Simulation summary

crystal & space group & functional & result \\
\hline
olivine-type CaCoGeO$_4$ & - & r2SCAN+U & electron m* (∥ c) 0.39 mₑ; electron mass parallel to the b-axis 0.44 mₑ; electron effective mass along the a axis 0.45 mₑ \\
thulium tantalum oxide TmTaO$_4$ & P2/c & r2SCAN & conduction-band effective mass at 35° from the c axis 1.4 mₑ; CB effective mass m$_e$* at 35° from the a* direction 2.7 mₑ; electron mass parallel to the b-axis 3.1 mₑ \\
Ti2SnO6 & P-31m & r2SCAN & in-plane electron effective mass m*$_{ab}$ 0.81 mₑ; electron m* (∥ c) 1.2 mₑ \\
Cs4HgSb2 & R-3m & r2SCAN+rVV10 & in-plane electron effective mass m*$_{ab}$ 0.33 mₑ; electron m* (∥ c) 0.27 mₑ \\
CsAgTeS$_3$ & P2$_1$/c & r2SCAN+rVV10 & electron mass parallel to the b-axis 0.58 mₑ; conduction-band effective mass at 10° from the c axis 3.2 mₑ; CB effective mass m$_e$* at 10° from the a* direction 13 mₑ \\
calcium lanthanum bismuth oxide Ca$_2$LaBiO$_6$ & R-3 & r2SCAN & in-plane electron effective mass m*$_{ab}$ 1.1 mₑ; electron m* (∥ c) 0.98 mₑ \\
C$_{17}$H$_{15}$N$_3$O$_4$S & P-1 & r2SCAN+rVV10 & electron effective mass at 3° from the a axis 4.3 mₑ; m$_e$* at 19° from b 13 mₑ \\
rubidium calcium bismuth phosphide Rb$_2$Ca$_2$BiP & P4mm & r2SCAN+rVV10 & in-plane electron effective mass m*$_{ab}$ 0.22 mₑ; electron m* (∥ c) 0.29 mₑ \\
KAg$_2$AsO$_4$ & I-42m & r2SCAN & in-plane electron effective mass m*$_{ab}$ 0.32 mₑ; electron m* (∥ c) 0.38 mₑ \\
Fr2KTaTe4 & I-42m & r2SCAN+rVV10 & in-plane electron effective mass m*$_{ab}$ 0.85 mₑ; electron m* (∥ c) 0.96 mₑ \\
RbTl2V3F12 & R-3m & r2SCAN+U & in-plane electron effective mass m*$_{ab}$ 6.1 mₑ \\
potassium magnesium oxide K$_2$Mg$_2$O$_3$ & P2$_1$/c & r2SCAN & electron effective mass at 5° from [10−1] 0.38 mₑ; electron mass parallel to the b-axis 0.40 mₑ; m$_e$* along [101] 0.44 mₑ \\